First-principles data

With HSE06 + SOC, we obtain for SnNb3S6 in P6322 an undoped Seebeck coefficient at 300 K in the density-of-states scattering model of 3 μV/K.
Calculations on Sr₂ScTaS₆ in #14 with r2SCAN + SOC (remark: The undoped crystal's own electrons and holes change the coefficient by 10 μV/K or more up to 10¹⁸ per cm³ at 900 K, and the second set's often at heavier doping and lower temperature too. Those values hang on the gap, and on giving electrons and holes the same relaxation time. r2SCAN usually makes a gap too narrow. HSE06 gives these bands a gap of 1.62 eV) yield an undoped Seebeck coefficient at 600 K in the density-of-states scattering model of 18 μV/K.
With r2SCAN + SOC, we obtain for Nb₅Ga₁₃ in #65 (remark: The undoped crystal's own electrons and holes change the coefficient by 10 μV/K or more up to 10²¹ per cm³ at 300 K, up to 10²¹ at 600 K and up to 10²¹ at 900 K, and the second set's often at heavier doping and lower temperature too. Those values hang on the overlap, and on giving electrons and holes the same relaxation time. HSE06 gives these bands no gap) an undoped Seebeck coefficient at 300 K in the density-of-states scattering model of 1 μV/K, an undoped Seebeck coefficient at 600 K in the density-of-states scattering model of 1 μV/K and an undoped Seebeck coefficient at 900 K in the density-of-states scattering model of 5 μV/K.
Calculations on sulvanite Cu₃VS₄ with HSE06 + SOC yield an undoped Seebeck coefficient at 900 K in the density-of-states scattering model of 1043 μV/K.
With r2SCAN + SOC, we obtain for omega-WB₂ (remark: The undoped crystal's own electrons and holes change the coefficient by 10 μV/K or more up to 10²¹ per cm³ at 300 K, up to 10²¹ at 600 K and up to 10²¹ at 900 K, and the second set's often at heavier doping and lower temperature too. Those values, of which some even have their sign reversed, hang on the overlap, and on giving electrons and holes the same relaxation time. r2SCAN can close a real gap) an undoped Seebeck coefficient at 300 K in the density-of-states scattering model of -13 μV/K.
With HSE06 + SOC, we obtain for Cs2PdI6 in Fm-3m an undoped Seebeck coefficient at 300 K in the density-of-states scattering model of -683 μV/K, an undoped Seebeck coefficient at 600 K in the density-of-states scattering model of -373 μV/K and an undoped Seebeck coefficient at 900 K in the density-of-states scattering model of -264 μV/K.
With r2SCAN + SOC, we obtain for Ba2Ca2As2O in I4/mmm (remark: The undoped crystal's own electrons and holes change the coefficient by 10 μV/K or more up to 10¹⁸ per cm³ at 900 K, and the second set's often at heavier doping and lower temperature too. Those values hang on the gap, and on giving electrons and holes the same relaxation time. r2SCAN usually makes a gap too narrow. HSE06 gives these bands a gap of 0.97 eV) an undoped Seebeck coefficient at 300 K in the density-of-states scattering model of -345 μV/K.
With r2SCAN + SOC, we obtain for SrInAs in #62 (remark: The undoped crystal's own electrons and holes change the coefficient by 10 μV/K or more up to 10²⁰ per cm³ at 300 K, up to 10²⁰ at 600 K and up to 10²⁰ at 900 K, and the second set's often at heavier doping and lower temperature too. Those values, of which some even have their sign reversed, hang on the overlap, and on giving electrons and holes the same relaxation time. r2SCAN can close a real gap. HSE06 gives these bands no gap) an undoped Seebeck coefficient at 300 K in the density-of-states scattering model of 8 μV/K.
With HSE06 + SOC, we obtain for YbPo in #225 an undoped Seebeck coefficient at 300 K in the density-of-states scattering model of 280 μV/K, an undoped Seebeck coefficient at 600 K in the density-of-states scattering model of 121 μV/K and an undoped Seebeck coefficient at 900 K in the density-of-states scattering model of 44 μV/K.
Calculations on MoSeS in #187 with r2SCAN + SOC (remark: The undoped crystal's own electrons and holes change the coefficient by 10 μV/K or more up to 10¹⁸ per cm³ at 600 K and up to 10¹⁹ at 900 K, and the second set's often at heavier doping and lower temperature too. Those values hang on the gap, and on giving electrons and holes the same relaxation time. r2SCAN usually makes a gap too narrow. HSE06 gives these bands a gap of 0.97 eV) yield an undoped Seebeck coefficient at 300 K in the density-of-states scattering model of 282 μV/K and an undoped Seebeck coefficient at 600 K in the density-of-states scattering model of -33 μV/K.
With r2SCAN + SOC, we obtain for ordered BeTe₀.₆Se₀.₄ in #119 an undoped Seebeck coefficient at 900 K in the density-of-states scattering model of -111 μV/K.
Calculations on BaP₁₀ in #36 with HSE06 + SOC yield an undoped Seebeck coefficient at 900 K in the density-of-states scattering model of 138 μV/K.
With HSE06 + SOC, we obtain for Ba₃Sn₂ in #96 an undoped Seebeck coefficient at 300 K in the density-of-states scattering model of -699 μV/K.
Calculations on CuNb₁₃O₃₃ in #12 with HSE06 + SOC yield an undoped Seebeck coefficient at 900 K in the density-of-states scattering model of -915 μV/K.
Calculations on 2H-GaS with r2SCAN + SOC yield an undoped Seebeck coefficient at 900 K in the density-of-states scattering model of 293 μV/K.
Calculations on SrMg₅Bi₄ in #164 with HSE06 + SOC yield an undoped Seebeck coefficient at 600 K in the density-of-states scattering model of -2 μV/K.
Calculations on YSc₃S₆ in #11 with HSE06 + SOC yield an undoped Seebeck coefficient at 900 K in the density-of-states scattering model of 12 μV/K.
Calculations on AgCuHgSiS₄ in #82 with HSE06 + SOC yield an undoped Seebeck coefficient at 900 K in the density-of-states scattering model of -782 μV/K.
Calculations on PdO₂ in #58 with HSE06 + SOC yield an undoped Seebeck coefficient at 600 K in the density-of-states scattering model of -652 μV/K and an undoped Seebeck coefficient at 900 K in the density-of-states scattering model of -579 μV/K.
Calculations on In₂O₃ in #62 with HSE06 + SOC yield an undoped Seebeck coefficient at 900 K in the density-of-states scattering model of -855 μV/K.
Calculations on Pt₂S₃ in #166 with r2SCAN + SOC (remark: The undoped crystal's own electrons and holes change the coefficient by 10 μV/K or more up to 10²¹ per cm³ at 300 K, up to 10²¹ at 600 K and up to 10²¹ at 900 K, and the second set's often at heavier doping and lower temperature too. Those values hang on the overlap, and on giving electrons and holes the same relaxation time. r2SCAN can close a real gap. HSE06 gives these bands no gap) yield an undoped Seebeck coefficient at 300 K in the density-of-states scattering model of 7 μV/K and an undoped Seebeck coefficient at 900 K in the density-of-states scattering model of 19 μV/K.
Calculations on laitakarite (Bi4Se3) in R-3m with HSE06 + SOC yield an undoped Seebeck coefficient at 900 K in the density-of-states scattering model of 9 μV/K.
Calculations on BaCuSF in #129 with r2SCAN + SOC yield an undoped Seebeck coefficient at 900 K in the density-of-states scattering model of -1013 μV/K.
With HSE06 + SOC, we obtain for In4Se3S in P63mc an undoped Seebeck coefficient at 600 K in the density-of-states scattering model of -1008 μV/K.